Calculated properties

HSE06 run on marcasite-type RuAs₂ in Pnnm, No. 58 finished: computed minimum direct energy gap = 1.420 eV